Calculated properties

GeSi5 in P-3m1, +2% strain along the [0001] axis, no transverse cell relaxation; DFT-PBEsol (remark: without LO-TO splitting); ω_max(Γ) 493 cm^-1
CoNi4Cu3 in Cmm2; PET-OMat-S (machine-learned potential) (remark: without LO-TO splitting); ω_max(Γ) 286 cm^-1
AgYF4 in P4/mmm; DFT-PBEsol (remark: without LO-TO splitting); ω_max(Γ) 416 cm^-1
Mn4SiC2As in P-6m2; DFT (LDA) (remark: not the ground state; doubtful; without LO-TO splitting); ω_max(Γ) 662 cm^-1
Li3N in P6/mmm, +1% isotropic strain within the (0001) plane; r²SCAN+D4 (remark: without LO-TO splitting); ω_max(Γ) 695 cm^-1
Cd5OSe4 in I-4m2; MACE-MPA-0 (machine-learned potential) (remark: without LO-TO splitting); ω_max(Γ) 309 cm^-1
Cu4Al3 in C2/m; EAM (force field) (remark: without LO-TO splitting); ω_max(Γ) 381 cm^-1
MgCdZn2Se4 in I-42m; DFT-PBEsol (remark: without LO-TO splitting); ω_max(Γ) 302 cm^-1